Simulation summary

* Fm-3m Al (110)/Cmcm BaZnOS (011), coincidence cell 2: r2SCAN+rVV10 with HSE06 band edges (remark: this method failed a lab check: a barrier's change between two metals on one substrate) Schottky barrier Φ_n 0.826 eV, Schottky barrier Φ_p 2.55 eV
* single-layer WSe2 in contact with Zn (10-10): r2SCAN+rVV10 with HSE06 band edges (remark: this method failed a lab check: a barrier's change between two contacts, against spectra) Schottky barrier Φ_n 0.880 eV, Schottky barrier Φ_p 0.870 eV
* P6_3/mmc Dy (0001)/Pnma GeSe (100): r2SCAN+rVV10 with HSE06 band edges (remark: this method failed a lab check: a barrier's change between two metals on one substrate; 4f levels left out) Schottky barrier Φ_n 0.0165 eV, Schottky barrier Φ_p 1.32 eV
* P6_3/mmc Cd (0001)/Fm-3m CeO2 (111): r2SCAN+rVV10 with HSE06 band edges (remark: this method failed a lab check: a barrier's change between two metals on one substrate) Schottky barrier Φ_n 0.727 eV, Schottky barrier Φ_p 2.75 eV
* Pm-3m YAg (110)/P6_3mc GaN (11-20): r2SCAN+rVV10 with HSE06 band edges (remark: this method failed a lab check: a barrier's change between two metals on one substrate) Schottky barrier Φ_n 1.12 eV, Schottky barrier Φ_p 2.08 eV
* Imm2 Cu2SnTe3 (010)/I-42d AgInS2 (103), coincidence cell 3: r2SCAN+rVV10 with HSE06 band edges (remark: this method failed a lab check: a barrier's change between two metals on one substrate) Schottky barrier Φ_n 0.490 eV, Schottky barrier Φ_p 0.964 eV
* Fm-3m Al (111)/Pm-3m Ca3BiN (110), coincidence cell 2: r2SCAN+rVV10 with HSE06 band edges (remark: this method failed a lab check: a barrier's change between two metals on one substrate) Schottky barrier Φ_n 1.06 eV
* Fd-3m LuRh2(110) on F-43m BN(110): r2SCAN+rVV10 with HSE06 band edges (remark: this method failed a lab check: a barrier's change between two metals on one substrate) Schottky barrier Φ_n 2.83 eV, Schottky barrier Φ_p 2.96 eV
* I41/amd Sn(100) on Fd-3m C(111): r2SCAN+rVV10 with HSE06 band edges (remark: this method failed a lab check: a barrier's change between two metals on one substrate) Schottky barrier Φ_n 4.13 eV, Schottky barrier Φ_p 1.18 eV
* P6_3/mmc Re (10-10)/I4_1/amd NbBO4 (110): r2SCAN+rVV10 with HSE06 band edges (remark: this method failed a lab check: a barrier's change between two metals on one substrate) Schottky barrier Φ_n 0.463 eV, Schottky barrier Φ_p 3.84 eV
* Fm-3m HfC (100)/Fm-3m CaO (100), coincidence cell 2: r2SCAN+rVV10 with HSE06 band edges (remark: this method failed a lab check: a barrier's change between two metals on one substrate) Schottky barrier Φ_n 2.78 eV, Schottky barrier Φ_p 2.54 eV
* Pm-3m Ti3AlC (110)/F-43m BAs (110): r2SCAN+rVV10 with HSE06 band edges (remark: this method failed a lab check: a barrier's change between two metals on one substrate) Schottky barrier Φ_n 0.974 eV, Schottky barrier Φ_p 0.780 eV
* P4/mbm Mo3B2(100) on Fm-3m MnO(100): r2SCAN+rVV10 with HSE06 band edges (remark: this method failed a lab check: a barrier's change between two metals on one substrate) Schottky barrier Φ_n 1.70 eV, Schottky barrier Φ_p 1.31 eV
* Fm-3m Al (111)/Pnma SrZnO2 (001): r2SCAN+rVV10 with HSE06 band edges (remark: this method failed a lab check: a barrier's change between two metals on one substrate) Schottky barrier Φ_n 0.303 eV, Schottky barrier Φ_p 3.55 eV
* Fd-3m YRh2(110) on I4/mcm Ba3SiO5(112): r2SCAN+rVV10 with HSE06 band edges (remark: this method failed a lab check: a barrier's change between two metals on one substrate) Schottky barrier Φ_n 1.37 eV, Schottky barrier Φ_p 3.57 eV
* Fd-3m LaRh2 (100)/C222_1 Y3TaO7 (010): r2SCAN+rVV10 with HSE06 band edges (remark: this method failed a lab check: a barrier's change between two metals on one substrate) Schottky barrier Φ_n 0.543 eV, Schottky barrier Φ_p 4.52 eV
* Fm-3m Pd (111)/P-42_1m BaSe3 (100): r2SCAN+rVV10 with HSE06 band edges (remark: this method failed a lab check: a barrier's change between two metals on one substrate) Schottky barrier Φ_n 1.21 eV, Schottky barrier Φ_p 0.645 eV
* single-layer SnO in contact with Au (111): r2SCAN+rVV10 with HSE06 band edges (remark: this method failed a lab check: a barrier's change between two contacts, against spectra) Schottky barrier Φ_n 1.46 eV, Schottky barrier Φ_p 2.53 eV
* P6_3/mmc MnAs (10-10)/F-43m BP (110): r2SCAN+rVV10 with HSE06 band edges (remark: this method failed a lab check: a barrier's change between two metals on one substrate) Schottky barrier Φ_n 1.23 eV, Schottky barrier Φ_p 0.716 eV
* P6_3/mmc Mg (10-11)/R-3m RbLaS2 (10-14): r2SCAN+rVV10 with HSE06 band edges (remark: this method failed a lab check: a barrier's change between two metals on one substrate) Schottky barrier Φ_n 0.389 eV, Schottky barrier Φ_p 3.04 eV
* film of IrGe on InGaP2 (001): r2SCAN with HSE06 band edges (remark: this method failed a lab check: a barrier's change between two contacts on one III–V crystal; this method failed a lab check: a barrier's change between two nitrides or other such compounds on Si or Ge) Schottky barrier Φ_n 0.919 eV, Schottky barrier Φ_p 0.815 eV
* W (110) in contact with bixbyite-type In2O3 (110): r2SCAN+rVV10 with HSE06 band edges Schottky barrier Φ_n -0.391 eV
* P6/mmm LaGa2 (0001)/P6_3mc CdSe (10-10): r2SCAN+rVV10 with HSE06 band edges (remark: this method failed a lab check: a barrier's change between two metals on one substrate) Schottky barrier Φ_n -0.412 eV, Schottky barrier Φ_p 1.87 eV
* C2/m NbTe2 (20-1)/P4_2/mnm MgF2 (101): r2SCAN+rVV10 with HSE06 band edges (remark: this method failed a lab check: a barrier's change between two metals on one substrate) Schottky barrier Φ_n 4.08 eV, Schottky barrier Φ_p 5.55 eV
* P-6m2 LiPd (10-11)/P-31m BaSb2O6 (10-11): r2SCAN+rVV10 with HSE06 band edges (remark: this method failed a lab check: a barrier's change between two metals on one substrate) Schottky barrier Φ_n 0.824 eV, Schottky barrier Φ_p 4.04 eV
* C2/m TaAs2 (20-1)/Fddd SrN6 (113): r2SCAN+rVV10 with HSE06 band edges (remark: this method failed a lab check: a barrier's change between two metals on one substrate) Schottky barrier Φ_n 2.67 eV, Schottky barrier Φ_p 2.25 eV
* P6_3/mmc AuSn (0001)/R-3m YOF (0001): r2SCAN+rVV10 with HSE06 band edges (remark: this method failed a lab check: a barrier's change between two metals on one substrate) Schottky barrier Φ_n 3.51 eV, Schottky barrier Φ_p 3.15 eV
* Pm-3m AuZn (110)/P6_3/m PrBr3 (10-10): r2SCAN+rVV10 with HSE06 band edges (remark: this method failed a lab check: a barrier's change between two metals on one substrate; 4f levels left out) Schottky barrier Φ_n 1.22 eV, Schottky barrier Φ_p 3.09 eV
* P-3m1 PtSe2 (0001)/Cc Cu2GeS3 (010): r2SCAN+rVV10 with HSE06 band edges (remark: this method failed a lab check: a barrier's change between two metals on one substrate) Schottky barrier Φ_n 0.412 eV, Schottky barrier Φ_p 0.818 eV
* P6_3/m Ti3Se4 (10-10)/Cm ScAl3N4 (010) [wurtzite (11-20)]: r2SCAN+rVV10 with HSE06 band edges (remark: this method failed a lab check: a barrier's change between two metals on one substrate) Schottky barrier Φ_n 1.92 eV, Schottky barrier Φ_p 3.12 eV
* Fm-3m Pt(100) on Cmc21 SrBi2Ta2O9(100): r2SCAN+rVV10 with HSE06 band edges (remark: this method failed a lab check: a barrier's change between two metals on one substrate) Schottky barrier Φ_n 1.55 eV, Schottky barrier Φ_p 2.19 eV; vs experiment: Pt on SrBi2Ta2O9: Schottky barrier for electrons 0.8 eV (film, Pt/SBT/Pt capacitor, from leakage current, Schottky emission)
* Fm-3m Al (100)/Pnma CaTiO3 (010): r2SCAN+rVV10 with HSE06 band edges (remark: this method failed a lab check: a barrier's change between two metals on one substrate) Schottky barrier Φ_n 0.235 eV, Schottky barrier Φ_p 3.69 eV